- K3Cr(CN)6 [P21/c]: r2SCAN magnetisation 0.11 T
- C30H30CoF6N6O2 [P-1, No. 2]: r2SCAN+rVV10 magnetisation 0.049 T
- K3Pu2HfSe6 [C2/m]: r2SCAN+rVV10 magnetisation 0.38 T, spin polarisation at Fermi level 100 %
- Zr6Mn2Au [Immm, No. 71]: r2SCAN magnetisation 0.13 T, spin polarisation at Fermi level 10 %
- Co2Ti3V(PO4)6 [P1, No. 1]: r2SCAN+U magnetisation 0.080 T
- Ba2YMnTe5 [Cmc2_1, No. 36]: r2SCAN+rVV10 magnetisation 0.15 T, spin polarisation at Fermi level 99 %
- Ba3CuAg [C2/m]: r2SCAN+rVV10 magnetisation 0.015 T, spin polarisation at Fermi level 6 %
- Li2Y2PaS6 [C2/m]: r2SCAN magnetisation 0.046 T
- SrLa4Zn5 [P4/mmm, No. 123]: r2SCAN magnetisation 0.002 T, spin polarisation at Fermi level -1 %
- CrMnPt14 [P4/mmm, No. 123]: r2SCAN magnetisation 0.11 T, spin polarisation at Fermi level -11 %
- HgMnF2 [R-3m, No. 166]: r2SCAN+U+rVV10 magnetisation 0.76 T
- NiMn2S4 [C2/m, No. 12]: r2SCAN magnetisation 0.61 T, spin polarisation at Fermi level 100 %